r2SCAN run on Fe3CoAl4 (space group I4/mmm, #139) finished: width of the spectral range with hyperbolic behavior = 0.00 eV, chroma C* = 6, perceptual lightness L* = 75, CIELAB a* = 3, colour coordinate b* = 4, smallest eigenvalue of the plasma frequency tensor = 2.96 eV
r2SCAN run on Ca8Mn3N8 (space group C2/m, #12) finished: width of the spectral range with hyperbolic behavior = 0.05 eV, chroma C* = 3, perceptual lightness L* = 57, CIELAB a* = 1, colour coordinate b* = -3, flat-surface solar absorptance = 76 %
r2SCAN run on Nb2CP MAX phase finished: width of the spectral range with hyperbolic behavior = 0.00 eV, chroma C* = 4, perceptual lightness L* = 76.1, CIELAB a* = 2, colour coordinate b* = 3, smallest eigenvalue of the plasma frequency tensor = 4.99 eV
r2SCAN+D4 run on Ta8Al (space group I4/mmm, #139) finished: width of the spectral range with hyperbolic behavior = 0.00 eV, chroma C* = 9, perceptual lightness L* = 81, CIELAB a* = -1, colour coordinate b* = 9, smallest eigenvalue of the plasma frequency tensor = 3.66 eV